complex between the products WH2(O)2 and HCl of the gas-phase WH(O)2Cl + H2 protolysis, singlet / r²SCAN-D4//ωB97X-D3(BJ) (remark: not checked against measurements) / 298 K enthalpy referenced to the isolated reactants: 121.3 kJ/mol
Ge(100)-(2×1):H with one H per dimer atom, etch step (*Ge)2(*GeH)Ge(OH) + HF(g) → (*Ge)2GeF(OH) + *GeH2 (HF breaking the Ge-Ge dimer bond), supercell cross-section 1.28 nm² / r²SCAN+rVV10 / length of the new germanium–fluorine bond in the reaction product: 1.76 Å / length of the new germanium–hydrogen bond in the reaction product: 1.53 Å